r2SCAN, for its lowest face gives Sc2TiN3 (No. 164) a surface energy of 1.39 J/m² and a Φ of 2.47 eV.